{"formula": "low-density SiO2 glass", "case": "reaction Si-O + HCl → Si-Cl + H-O of one molecule with one Si-O bond, at one 1.62 Å bond picked as typical, with the attacked Si bonded to 4 O, and the leaving O to 2 Si at an angle of 123° to the bond", "xc": "transition-state theory on r2SCAN+rVV10", "remark": "not checked against measurements; the glass is a bond-switching model; rough, as the saddle's unstable mode wasn't resolved; no tunnelling or back reaction", "log10 of the pre-exponential factor in s⁻¹ at 25 °C, including the zero-point contribution": 9.9, "log10 of the rate constant in s⁻¹ from the pre-reaction complex at 400 °C": -5.7, "log10 of the reaction rate per bond in s⁻¹ at 400 °C, in equilibrium with the gas at 1 bar": -9.5, "log10 of the pre-exponential factor in s⁻¹ at 400 °C, including the zero-point contribution": 10.5, "log10 of the rate constant in s⁻¹ from the pre-reaction complex at 900 °C": 1.4, "log10 of the reaction rate per bond in s⁻¹ at 900 °C, in equilibrium with the gas at 1 bar": -3.2}